| Formula | Case | Functional | Remark | Magnetic moment of the Co solute [μB] |
|---|---|---|---|---|
| Co at the Σ5 (210)[001] symmetric tilt grain boundary of Cu (fcc) | substitutional (Cu replaced), solute loading 7.0 atoms per nm² | GGA-PBEsol | the solute's site lies off the boundary plane | 1.46 |
| Co at the (11-22)[1-100] symmetric tilt grain boundary in hcp Ru | substituting for Ru, 4.23 solute atoms per nm² | DFT-LDA | the functionals differ on the solute's moment | 0.00 |
| Σ3 (112)[1-10] symmetric tilt grain boundary of CsCl-structured NiAl with substitutional Co on Al sites | 4.98 solutes per nm² of boundary | DFT-LDA | the solute changed the boundary's structure; the functionals differ on the solute's moment | 0.00 |
| Σ3 (112)[1-10] symmetric tilt grain boundary of CsCl-structured RuAl with substitutional Co on Al sites | 1.15 solutes per nm² of boundary | r²SCAN | the functionals differ on the solute's moment | 1.86 |
| Co at the Σ11 (113)[1-10] symmetric tilt grain boundary in fcc Rh | substituting for Rh, 8.35 solute atoms per nm² | GGA-PBEsol | - | 1.73 |